First-principles data

Within r²SCAN+SOC, W₅Ag₃ (Immm) is found to have a DOS near EF (about ±0.2 eV) of 0.650 states/eV per atom. Within DFT (PBEsol), PdNi2Zn3 (P4/mmm) is found to have a DOS near EF (about ±0.2 eV) of 0.313 states/eV per atom, a shear modulus (VRH average) of 66.83 GPa, a modulus of elasticity (Hill average) of 177.3 GPa, an elastic constant C11 of 251.9 GPa, an elastic constant C12 of 109.7 GPa and an elastic constant C13 of 155.3 GPa. the HfNb₄N₅ (100) surface (I4/m) (14.1-Å-thick slab) was studied in EV93, where its DOS near EF (about ±0.2 eV) equals 0.330 states/eV per atom. Within PET-OMAD-S+D3(BJ) (machine-learned potential), the YAsSe (010) surface (Pnma) (3.9-Å-thick slab) is found to have a surface energy σ of 1.05 J m-2. A Cd_{Au} center in La₂Ni₄AuSb₃ (P4̄m2) (substituted fraction x = 1/4) was studied in DFT (PBEsol), where its substitution energy equals 0.26 eV. Within r2SCAN meta-GGA, a Sn_{Si} center in AlB2-type YSi₂ (substituted fraction x = 1/16) is found to have a DOS near EF (about ±0.4 eV) of 0.488 states/eV per atom. Within PET-MAD-S 1.6 (machine-learned potential), Mg₂TaN₃ (C2/m) (remark: without LO-TO splitting) is found to have a highest phonon wavenumber at q = 0 (without LO–TO splitting) of 753 cm-1. A neutral Va_{Si} center in CoTi₂Si₂ (P4/mbm) (30-atom supercell) was studied in DFT (PBEsol), where its DOS near EF (about ±0.4 eV) equals 0.661 states/eV per atom. Within PET-OMAD-S (machine-learned potential), Pb₂SnSSe₂ (Imm2) (remark: without LO-TO splitting) is found to have a highest phonon wavenumber at q = 0 (without LO–TO splitting) of 168 cm-1. The (110) surface of Y3Rh2In (P4/mmm) (7.2 Å film) was studied in HSE06 hybrid DFT, where its calculated band gap Eg equals 0.00 eV. LaRhGe (C2/m) was studied in PET-OMat-S (machine-learned potential), where its shear modulus (VRH average) equals 28.10 GPa, its modulus of elasticity (Hill average) equals 74.88 GPa, its isotropic Poisson ratio (VRH) equals 0.333, its polycrystalline longitudinal elastic wave velocity vl equals 3.805 km s⁻¹, its speed of sound (shear waves, polycrystal) equals 1.906 km s⁻¹ and its elastic-constant Debye temperature TD equals 225.4 K. A two-dimensional (2D) nanosheet of RhNbSe₂Te₂ (Pm) (2 monolayers) was studied in r²SCAN+D3(BJ), where its cleavage energy Ecl equals 0.44 J m-2. Within mTASK, the (100) surface of Pb2HgS3 (C2/m) (12.0 Å film) is found to have a valence band maximum below the vacuum level of 4.47 eV. An As_{S} center in BiGaO₂S (P4mm) (substituted fraction x = 1/6) was studied in DFT (PBEsol), where its substitution energy equals 2.55 eV. A Rh_{Co} center in L12-ordered CoPt₃ (substituted fraction x = 1/8) was studied in HSE12s, where its DOS near EF (about ±0.4 eV) equals 0.484 states/eV per atom, its degree of spin polarisation around EF equals -8.73 % and its highest spin moment of any atom equals 2.639 μB. Within DFT (PBEsol), Co₄Pd₃Pt (Cm) is found to have a mass per unit volume of 12.20 g/cm3, an average nearest-neighbor distance of 2.456 Å, a lattice constant a of 5.274 Å, a cell length b of 8.002 Å, a unit cell dimension c of 5.013 Å and an angle β between the conventional lattice vectors a and c of 105.2 degrees. Within r2SCAN meta-GGA, a Zn_{Cu} center (next to 4 Al and 10 Cu) in Ru₂Cu₇Al₃ (P3m1) (14.3% Zn-doped) is found to have a DOS near EF (about ±0.4 eV) of 0.503 states/eV per atom. Within DFT (PBEsol), an Ag_{Pt} center in PtPd₃Al₃Si (R3) (substituted fraction x = 1/4) is found to have a DOS near EF (about ±0.4 eV) of 0.271 states/eV per atom. A neutral Va_{W} center (next to 2 Ge and 8 Si) in W₃MoGeSi₇ (Imm2) (36-atom supercell) was studied in DFT (PBEsol), where its DOS near EF (about ±0.4 eV) equals 0.140 states/eV per atom. Within HSE06 hybrid DFT, I substituting for Te (site 1 of 2) in Sn5Te6 (C2/m) (1 in 18) is found to have a substitution energy of -0.59 eV. Within HSE06 hybrid DFT, an Al_{B} center in Ca₃BSbO₃ (P6₃/mmc) (substituted fraction x = 1/6) is found to have a calculated largest energy gap near the Fermi level of 2.774 eV and a calculated occupied-unoccupied gap of 2.774 eV. Within HSE06 hybrid DFT, an As_{Bi} center in SrBiNO₅ (P1) (substituted fraction x = 1/4) is found to have a lattice constant a of 5.581 Å, a cell length b of 5.782 Å, a unit cell dimension c of 7.901 Å, an average nearest-neighbor distance at the 4-coordinate dopant site of 1.938 Å and a volume change per atom of -2.221 %. Within EAM (force field), Ni₅Cu₆ (C2/m) is found to have an atomic volume of 11.6 Å^3/atom. Hf substituting for Al in AlB2 (P6/mmm) (1 in 18) was studied in BEEF-vdW, where its DOS near EF (about ±0.4 eV) equals 0.115 states/eV per atom.